First-principles data

[r²SCAN] trigonal Au₃Ag₆Sn₂Bi (space group P3m1): density = 11.74 g/cm³, mean distance to the nearest neighbour = 2.845 Å, lattice constant a = 4.800 Å, lattice constant c = 11.94 Å, mean distance from the Au site to its first shell of neighbours = 3.096 Å
[r²SCAN] tetragonal Ni₃Ag₂Cu₂ (space group I4mm): density = 9.672 g/cm³, mean distance to the nearest neighbour = 2.501 Å, lattice constant a = 2.694 Å, lattice constant c = 24.55 Å, mean distance from the Ni site to its first shell of neighbours = 2.537 Å
[r²SCAN] tetragonal Au₃Cd₄ (space group I4/mmm): density = 12.65 g/cm³, mean distance to the nearest neighbour = 2.888 Å, lattice constant a = 3.650 Å, lattice constant c = 20.51 Å, mean distance from the Cd site to its 10 nearest neighbours = 2.969 Å
[r2SCAN+rVV10] hexagonal PtTi₂Se₂Te₄ (space group P6̄m2): density = 6.634 g/cm³, mean distance to the nearest neighbour = 2.707 Å, lattice constant a = 3.736 Å, lattice constant c = 19.86 Å, mean distance from the Ti site to its 6 nearest neighbours = 2.784 Å
[HSE06+D3] triclinic C₈H₁₀FNO (space group P1̄): density = 1.415 g/cm³, mean distance to the nearest neighbour = 1.138 Å, lattice constant a = 5.412 Å, lattice constant b = 8.097 Å, lattice constant c = 8.906 Å, mean distance from the F site to its 2 nearest neighbours = 1.460 Å
[r²SCAN] MgZrRuRh (space group P4/nmm): density = 8.207 g/cm³, mean distance to the nearest neighbour = 2.748 Å
[r²SCAN] hexagonal Mn₄CuC₂As (space group P6̄m2): density = 7.059 g/cm³, mean distance to the nearest neighbour = 2.143 Å, lattice constant a = 2.943 Å, lattice constant c = 11.98 Å, mean distance from the Cu site to its 12 nearest neighbours = 2.784 Å
[r²SCAN] hexagonal Fe₄ZnGaN₂ (space group P6̄m2): density = 7.477 g/cm³, mean distance to the nearest neighbour = 2.104 Å, lattice constant a = 2.797 Å, lattice constant c = 12.67 Å, mean distance from the Fe site to its 3 nearest neighbours = 1.953 Å
[PBEsol] cubic Co₂AlSi (space group Fm3̄m), spins antiparallel between neighbouring (001) planes: density = 6.703 g/cm³, mean distance to the nearest neighbour = 2.410 Å
[r²SCAN] orthorhombic Na₂CdGeS₄ (space group Pmn2₁): density = 2.960 g/cm³, mean distance to the nearest neighbour = 2.368 Å, lattice constant a = 7.834 Å, lattice constant b = 7.713 Å, lattice constant c = 6.671 Å, mean distance from the Na site to its 4 nearest neighbours = 2.730 Å
[r²SCAN] Nb4AlGa (space group Cmmm): density = 7.514 g/cm³, mean distance to the nearest neighbour = 2.830 Å, lattice constant a = 4.871 Å, lattice constant b = 8.724 Å, lattice constant c = 4.871 Å, mean distance from the Nb site to its 9 nearest neighbours = 2.845 Å
[r²SCAN] orthorhombic CsMg₂Sn₂As₃ (space group Pmmm): density = 4.481 g/cm³, mean distance to the nearest neighbour = 2.898 Å, lattice constant a = 4.531 Å, lattice constant b = 4.782 Å, lattice constant c = 11.01 Å, mean distance from the Sn site to its 4 nearest neighbours = 2.841 Å
[r²SCAN] B3 TiC: density = 3.776 g/cm³, mean distance to the nearest neighbour = 2.045 Å, lattice constant a = 4.722 Å, shortest distance from Ti to another atom = 2.045 Å; vs expt.: TiC (cubic, Fm-3m): density = 4.938 g/cm³
[r²SCAN] monoclinic Ba₂YBiO₂Te₃ (space group Cm): density = 6.058 g/cm³, mean distance to the nearest neighbour = 2.542 Å, lattice constant a = 14.59 Å, lattice constant b = 4.387 Å, lattice constant c = 9.938 Å, β of the conventional cell = 121.7 °
[r2SCAN+rVV10] VHfS2Se2 (space group C2/m): density = 5.839 g/cm³, mean distance to the nearest neighbour = 2.475 Å, lattice constant a = 13.36 Å, lattice constant b = 3.519 Å, lattice constant c = 6.122 Å, β of the conventional cell = 116.9 °
[r²SCAN] Li2PbF6 (space group P321): density = 5.234 g/cm³, mean distance to the nearest neighbour = 1.997 Å, lattice constant a = 8.895 Å, lattice constant c = 4.655 Å, mean distance from the Pb site to its 6 nearest neighbours = 2.076 Å
[r²SCAN] trigonal Nb₃Mn₅Co₃Ga (space group P3m1): density = 8.922 g/cm³, mean distance to the nearest neighbour = 2.449 Å, lattice constant a = 4.719 Å, lattice constant c = 7.718 Å, mean distance from the Ga site to its 16 nearest neighbours = 2.786 Å
[HSE06] CdMg2ZnS4 (space group P3m1), P3m1 order with 10% unlike pairs: density = 3.248 g/cm³, mean distance to the nearest neighbour = 2.428 Å, lattice constant a = 4.003 Å, lattice constant c = 26.13 Å
[PBEsol] tetragonal AgInZnSiTe₄ (space group I4̄): density = 5.317 g/cm³, mean distance to the nearest neighbour = 2.698 Å, lattice constant a = 6.452 Å, lattice constant c = 12.40 Å, mean distance from the In site to its 4 nearest neighbours = 2.816 Å
[r²SCAN] tetragonal W₅Sb₄ (space group I4/m): density = 12.06 g/cm³, mean distance to the nearest neighbour = 2.735 Å, lattice constant a = 9.715 Å, lattice constant c = 4.104 Å, mean distance from the Sb site to its 6 nearest neighbours = 2.878 Å
[r²SCAN] Pb5Se5Te (space group C2/m): density = 7.509 g/cm³, mean distance to the nearest neighbour = 2.948 Å, lattice constant a = 13.46 Å, lattice constant b = 6.135 Å, lattice constant c = 8.807 Å, β of the conventional cell = 108.6 °
[r²SCAN] tetragonal TaFeGa₅ (space group P4/mmm): density = 9.168 g/cm³, mean distance to the nearest neighbour = 2.516 Å, lattice constant a = 4.037 Å, lattice constant c = 6.505 Å, mean distance from the Ta site to its 12 nearest neighbours = 2.828 Å
[PBEsol] monoclinic MnFe₃PtNi (space group Pm): density = 11.31 g/cm³, mean distance to the nearest neighbour = 2.409 Å, lattice constant a = 4.191 Å, lattice constant b = 2.722 Å, lattice constant c = 6.209 Å, β of the conventional cell = 99.41 °
[HSE06] cubic LiNbFeSn (space group F4̄3m), -0.5% isotropic strain within the (001) plane: density = 8.184 g/cm³, mean distance to the nearest neighbour = 2.625 Å, shortest distance from Nb to its first shell of neighbours = 2.625 Å, longest distance from Nb to its first shell of neighbours = 2.625 Å, strain normal to the (001) plane = 0.385 %
[PBEsol] cubic Sn₄As₃P (space group Pm3̄m): density = 6.661 g/cm³, lattice constant a = 5.668 Å, mean distance from the Sn site to its 6 nearest neighbours = 2.834 Å
[PBEsol] Pt5Cu7 (space group Cmmm): density = 15.02 g/cm³, mean distance to the nearest neighbour = 2.581 Å, lattice constant a = 5.293 Å, lattice constant b = 15.91 Å, lattice constant c = 3.728 Å, mean distance from the Pt site to its 12 nearest neighbours = 2.666 Å
[r2SCAN+rVV10] trigonal SbCl₃ (space group P3̄1m): density = 3.236 g/cm³, mean distance to the nearest neighbour = 2.670 Å, lattice constant a = 6.712 Å, lattice constant c = 5.999 Å, mean distance from the Cl site to its 2 nearest neighbours = 2.670 Å; vs expt.: SbCl3 (Pnma): density = 3.14 g/cm³ (288 to 298 K)
[r²SCAN] orthorhombic IrCoNi₂Al₄ (space group Pmmm): density = 8.090 g/cm³, mean distance to the nearest neighbour = 2.486 Å
[r²SCAN] B2 PdAl, -0.8% isotropic strain within the (001) plane (remark: doubtful: the k-mesh, or the interpolation on it, may be too coarse): density = 7.813 g/cm³, mean distance to the nearest neighbour = 2.641 Å, shortest distance from Al to its first shell of neighbours = 2.641 Å, longest distance from Al to its first shell of neighbours = 2.641 Å, strain normal to the (001) plane = 1.389 %; vs expt.: unstrained PdAl (cubic, Pm-3m): density = 7.812 g/cm³ (phase stable above 1128 K, X-ray)
[r²SCAN] orthorhombic HfZrAg (space group Immm): density = 10.03 g/cm³, mean distance to the nearest neighbour = 3.009 Å, lattice constant a = 4.565 Å, lattice constant b = 4.568 Å, lattice constant c = 23.97 Å
[PBEsol] tetragonal NdPt₂Si₂ (space group I4/mmm): density = 11.46 g/cm³, mean distance to the nearest neighbour = 2.558 Å, lattice constant a = 4.100 Å, lattice constant c = 10.19 Å, mean distance from the Nd site to its 16 nearest neighbours = 3.200 Å
[PBEsol] cubic WCoSi (space group F4̄3m): density = 10.79 g/cm³, mean distance to the nearest neighbour = 2.383 Å, lattice constant a = 5.503 Å, mean distance from the W site to its 4 nearest neighbours = 2.383 Å